transition-state theory on r2SCAN+rVV10 predicts that the reaction SiMe3(NMe2) → SiMe3* + NMe2* (SiMe3(NMe2) = (dimethylamino)trimethylsilane) on Cu(110) (clean surface) (10 Pa gas pressure, 1.08 nm² cell) (remark: this method missed its lab check on sticking probabilities; a lower path may exist; with estimated vibrations) has a log10 of the pre-exponential factor for the reaction from the adsorbed state in s⁻¹ at 250 °C of 12.0 and a log10 of the forward rate constant from the adsorbed state (s⁻¹) at 250 °C of -1.6.

transition-state theory on r2SCAN+rVV10 predicts that the reaction O-[C4H12NSi]* + Ru(EtCp)2 → O-Ru(EtCp)* + [C4H12NSi]EtCp (Ru(EtCp)2 = bis(ethylcyclopentadienyl)ruthenium) at a full inhibitor layer of bis(dimethylamino)dimethylsilane (bound by SiMe2(NMe2)2 + H* → SiC4H12N* + C2H7N; 1.7 per nm²), less one molecule per cell, on amorphous HfO2 with 6.7 OH per nm² (1.19 nm² cell, gas at 10 Pa) (remark: not checked against measurements; a higher saddle may lie on the way; an unconfirmed saddle; one patch of a glass that a learned potential made; other bonds change too; with estimated vibrations) has a log10 of the pre-exponential factor for the reaction from the adsorbed state in s⁻¹ at 250 °C of 12.5 and a log10 of the forward rate constant from the adsorbed state (s⁻¹) at 250 °C of -24.2.